Calculated properties

| Crystal | Case | Theory | Surface-normal KE of Ge (t = 153.13 fs) [eV] | Surface-normal KE of Ge (t = 193.26 fs) [eV] |
|---|---|---|---|---|
| bare Si<sub>0.5</sub>Ge<sub>0.5</sub>(100)-p(2×2) with asymmetric dimers | recoil ejection of Ge from the surface, kick 50° from the outward normal at a random open azimuth to the Ge atom, which has 2 Ge-Ge and 1 Ge-Si bonds to the surface and is outermost, 1.22 nm² cell at 0 K, one trajectory after a recoil of 11.74 eV | r2SCAN molecular dynamics | 0.78 | 0.47 |